Calculated properties

At the r2SCAN level, Mg4TeSe3 [Pmn21] shows a heat of formation of -1.36 eV/atom. At the r2SCAN level, Li8Ag [I4/mmm] shows a heat of formation of -0.05 eV/atom. At the r2SCAN+U level, VMo2O6 [Pmn2_1] shows a heat of formation of -2.18 eV/atom. According to r2SCAN, CaPt3B [P4mm] has a heat of formation of -0.78 eV/atom. According to r2SCAN+rVV10, CaAuBi [F-43m] has a heat of formation of -0.80 eV/atom. According to r2SCAN+rVV10, Ge2SiAs3 [C2/m] has a heat of formation of -0.07 eV/atom. According to r2SCAN, YBiO4 [P2/c] has a heat of formation of -2.21 eV/atom. According to r2SCAN, Tc2MnGe [Fm-3m] has a heat of formation of -0.21 eV/atom. According to r2SCAN+rVV10, HgGa4As4Se [Imm2] has a heat of formation of -0.40 eV/atom. According to r2SCAN, Y6NiSi2S14 [P3] has a heat of formation of -1.83 eV/atom. According to r2SCAN, PbSnO4 [P3121] has a heat of formation of -1.04 eV/atom. At the r2SCAN level, La2RhZn16 [R3m] shows a heat of formation of -0.33 eV/atom. According to r2SCAN+rVV10, Rb3V5O14 [P31m] has a heat of formation of -2.58 eV/atom. At the HSE06 level, MgCN2 (magnesium cyanamide) [R-3m] shows a heat of formation of -0.63 eV/atom. Experiment gives it a formation enthalpy of -60.3 kcal/mol (298 K). According to r2SCAN, Cu2MgGeTe4 [I-42m] has a heat of formation of -0.34 eV/atom. At the r2SCAN+rVV10 level, Ba2TeI2 [P-3m1] shows a heat of formation of -2.04 eV/atom.